DFT (r2SCAN) run on InAlSb₂ [P-4m2, no. 115] finished: ρ_calc = 4.98 g/cc, energy above the convex hull of competing phases = 9 meV per atom, cohesive energy per atom = 3.02 eV atom⁻¹
revTPSS run on L12 ScPt₃ finished: ρ_calc = 16.92 g/cc, density of states at the Fermi energy = 0.73 per eV per atom